When tetragonal HfTe (P4/nmm) is calculated with HSE06+D3(BJ) (remark: doubtful: it relaxed to a cell whose proportions differ from the given one's by over 8%), the calculated VBM–CBM gap is 0.00 eV.